At the DFT-r2SCAN level, an Al substitutional on Zn (site 2 of 3) in orthorhombic Mg2Zn5Te7 (Imm2) (on 1 of 10 sublattice sites) shows a cell length a of 4.488 Å, a length of lattice vector b of 30.72 Å, a lattice constant c of 6.165 Å, an average of the 4 shortest interatomic distances from the doping site of 2.687 Å and a ΔV/V (per-atom volumes) of 1.147 %.